Compound, Symmetry, Theory, Theoretical onset above band gap [eV], Onset of direct absorption at 10 per μm [eV], Direct absorption at 589 nm [per μm], Efficiency of an ideal solar cell 0.5 μm thick by direct absorption [%]
UCs2SeBr5, I4mm, r²SCAN+U shifted to the HSE06 gap, 0.15, 2.76, 0.00, 12.7
Cr2S2ICl, Pmm2, r²SCAN+rVV10 shifted to the HSE06 gap, 0.07, 1.71, 13, 30.4